DFT results

DFT (PBEsol) predicts that the La<sub>B</sub> defect in zinc-blende BP (charge +1, 1 unpaired electron, La relaxed off the site) (remark: rough, as its electronic state depends on the k-points) has a minimum lanthanum–phosphorus separation within the combined coordination environment of La and its starting site of 2.56 angstrom, a 2nd shortest La–P distance, counting neighbors of La and of its unrelaxed position of 2.56 angstrom, a 3rd shortest La–P distance, counting neighbors of La and of its unrelaxed position of 2.59 angstrom, a minimum lanthanum–boron separation within the combined coordination environment of La and its starting site of 2.66 angstrom, a 2nd shortest La–B distance, counting neighbors of La and of its unrelaxed position of 2.70 angstrom and a lanthanum–phosphorus separation for the 4th closest P in the combined coordination environment of La and its unrelaxed site of 2.76 angstrom.